Formula & Symmetry & Case & Functional & Remark & Result \\
\hline
amorphous InGaZnO4 quenched at 3 K/ps & - & O atom (of those within 4 Å) whose 1s level changes most at an O vacancy (charge 0) & r²SCAN ΔSCF & not checked against measurements; a learned potential made the glass; some sites may ionize in a larger cell; some sites include a lasting rearrangement of the glass & average O 1s chemical shift from the mean oxygen binding energy in the defect-free film (27 sites) -0.10 eV; ΔBE(O 1s) relative to the O mean in the defect-free film (min of 27 sites) -0.78 eV; ΔBE(O 1s) relative to the O mean in the defect-free film (max of 27 sites) 0.98 eV; site-to-site variation (1σ) in the O 1s core-level shift across 27 sites 0.46 eV; O 1s core-level shift (CLS) from the mean O 1s binding energy of the defect-free film, averaged over the 3 sites with 2 Ga and 2 Zn nearest neighbours 0.53 eV; O 1s BE shift vs. the defect-free film's O mean (average of the 6 sites with 1 In, 1 Ga, and 1 Zn nearest neighbors) -0.40 eV \\
α-quartz silicon dioxide & P3221 & gold dopant on a silicon site, charge -3, atom: O with 1 Si at 1.54 Å, 2.6 Å from the defect & r²SCAN ΔSCF & such values missed their lab check & O 1s XPS chemical shift relative to the defect-free host -6.36 eV; initial-state O 1s binding-energy shift with respect to the pristine crystal -5.64 eV; ΔEB(O 1s) due to final-state effects (vs. the pristine host) -0.72 eV \\